Computed values

PET-OMat-S (machine-learned potential) predicts that Fe3SnC (Pm-3m) has a volume of 11 Å³ per atom.